Ac2O2Se (P21/m) by DFT-PBE → volume 24.6 Å³/atom
rhombohedral BaSiF6 (barium fluorosilicate) (R-3m) by r2SCAN, quasi-harmonic to first order → mean linear thermal expansion at 300 K by r2SCAN 18.9 10⁻⁶/K, mean Grüneisen parameter at 300 K by r2SCAN 1.38, thermal pressure coefficient at 300 K by r2SCAN 3.37 MPa/K
orthorhombic KCuPtSe3 (Cmcm) by DFT-PBE → density 6.18 g/cm³, energy above competing phases 95 meV/atom, cohesive energy 3.44 eV/atom, states at Fermi level 0.35 per eV per atom
orthorhombic Hf3Fe4Si4 (Immm), no spin by DFT-PBE → density 9.37 g/cm³, cohesive energy 5.85 eV/atom, states at Fermi level 0.94 per eV per atom